Calculated properties

r2SCAN run on TaGeSi [No. 153] finished: width of the hyperbolic range of photon energy = 0.00 eV, chroma C* = 4, lightness L* = 79, redness a* = -4, yellowness b* = 0.0, least plasma energy over polarisations = 3.45 eV
r²SCAN+rVV10 run on GaHo₄Se₃ [No. 139] finished: width of the hyperbolic range of photon energy = 0.00 eV, chroma C* = 7, lightness L* = 68, redness a* = 3, yellowness b* = 6, least plasma energy over polarisations = 3.01 eV
r2SCAN run on Ni₄Y₃B₄C₃ [No. 139] finished: width of the hyperbolic range of photon energy = 0.00 eV, chroma C* = 2, lightness L* = 76.2, redness a* = 2, yellowness b* = -1, least plasma energy over polarisations = 2.62 eV
r²SCAN+rVV10 run on SnHg₂GeAs₄ [No. 82] finished: width of the hyperbolic range of photon energy = 0.00 eV, chroma C* = 4, lightness L* = 68, redness a* = 4, yellowness b* = -2, share of sunlight that a flat surface absorbs = 57 %
r²SCAN+rVV10 run on CrV₅ [No. 65] finished: width of the hyperbolic range of photon energy = 0.00 eV, chroma C* = 2, lightness L* = 78, redness a* = -1, yellowness b* = 1, least plasma energy over polarisations = 5.97 eV
r²SCAN+rVV10 run on Au₂Ca [No. 74] finished: width of the hyperbolic range of photon energy = 0.00 eV, chroma C* = 7, lightness L* = 79, redness a* = -7, yellowness b* = 1, least plasma energy over polarisations = 4.68 eV
r2SCAN run on ZnNi₃Si₂ [No. 1] finished: width of the hyperbolic range of photon energy = 0.00 eV, chroma C* = 3, lightness L* = 78, redness a* = 0.00, yellowness b* = 3, least plasma energy over polarisations = 3.20 eV
r²SCAN+rVV10 run on Ta11W5 [Pm] finished: width of the hyperbolic range of photon energy = 0.00 eV, chroma C* = 1, lightness L* = 76, redness a* = 0.00, yellowness b* = 1, least plasma energy over polarisations = 7.17 eV
r2SCAN run on Ni4Al3Ge [R3] finished: width of the hyperbolic range of photon energy = 0.00 eV, chroma C* = 2, lightness L* = 77, redness a* = 2, yellowness b* = 0.0, least plasma energy over polarisations = 4.02 eV
r2SCAN run on RhPd2Be3 [P4/mmm] finished: width of the hyperbolic range of photon energy = 0.00 eV, chroma C* = 2, lightness L* = 79, redness a* = 0.00, yellowness b* = 2, least plasma energy over polarisations = 5.82 eV
r2SCAN run on Zn₆Rh [No. 15] finished: width of the hyperbolic range of photon energy = 0.00 eV, chroma C* = 2, lightness L* = 78, redness a* = 1, yellowness b* = -1, least plasma energy over polarisations = 4.90 eV
r2SCAN run on C40 NbGe₂ finished: width of the hyperbolic range of photon energy = 0.00 eV, chroma C* = 1, lightness L* = 80.5, redness a* = 1, yellowness b* = 1, least plasma energy over polarisations = 3.25 eV